Computed values

Compound  Space group  Case  Method  Mean velocity of electrons over their first 50 nm at 20 kV/cm [10⁷ cm/s]  Electron mobility along the field by Monte Carlo [cm²/(V s)]
CuPt-type GaInP2  -  bands: hse06, direction: fastest, kelvin: 300, field: 20, length: 50  ensemble Monte Carlo (on r2SCAN's valleys corrected by HSE06)  1.90  3800
HgIn2Se4  I-4, #82  bands: hse06, direction: fastest, kelvin: 300, field: 20, length: 50  ensemble Monte Carlo (on r2SCAN's valleys corrected by HSE06)  1.10  840